HfZr5Zn4 in P4/mmm by DFT-r2SCAN -> N(E_F) including spin-orbit coupling 0.57 per eV per atom, atomization energy per atom with SOC 4.23 eV per atom
CoAs2 in P21/c by DFT-r2SCAN -> stiffness matrix element C11 296 GPa, stiffness matrix element C12 54.4 GPa, stiffness matrix element C13 74.1 GPa, stiffness matrix element C22 344 GPa, stiffness matrix element C23 53.2 GPa, stiffness matrix element C33 284 GPa